First-principles data

| Crystal | Case | Functional | Remark | Initial-state zinc 1s core-electron binding energy minus its mean value in the film without defects [eV] | Initial-state ΔBE(Zn 1s) vs. the same atom without the defect [eV] |
|---|---|---|---|---|---|
| am-InGaZnO₄ | Zn atom (bonded to 4 O; 3.60 Å from the defect) at interstitial H (charge +1; as a hydroxyl; nearest metals Ga at 2.5 Å, Zn at 2.5 Å, Zn at 2.5 Å, Zn at 2.6 Å and Ga at 3.0 Å) | r2SCAN meta-GGA | not checked against measurements; a learned potential made the glass; without the cell's charged background, about 0.2 eV higher per unit of positive charge; with the core hole its sign may differ | 0.08 | 0.03 |
| amorphous indium zinc oxide with an atomic In:Zn ratio of 1:5 | Zn atom (bonded to 4 O; 3.63 Å from the defect) at interstitial H (charge -1; as a hydroxyl; nearest metals Zn at 2.4 Å, Zn at 2.5 Å, In at 2.6 Å, Zn at 2.7 Å and In at 2.9 Å) | r2SCAN meta-GGA | not checked against measurements; a learned potential made the glass; it may ionize in a larger cell; metals trap two of the electrons, and in HSE06 such forms are almost never as stable as charge +1; without the cell's charged background, about 0.2 eV higher per unit of positive charge; with the core hole its sign may differ | -0.30 | 0.08 |